Computed values

Formula; Space group; Theory; Result
ordered Rb0.5K0.5LiS; P4mm; r2SCAN; "nearest-neighbour bond length d(Li–S) 2.52 Å; nearest-neighbour bond length d(K–Li) 3.21 Å; nearest-neighbour bond length d(Rb–Li) 3.31 Å"
Mg(VO)2(PO4)2; C2; r2SCAN+U; magnetization M 0.13 μB per atom